SevenNet-l3i5 (machine-learned potential) gives tetragonal NiCo$_{2}$Si$_{6}$ (100) [I4/mmm] (7.6 Å slab) a surface energy σ of 1.49 J/m².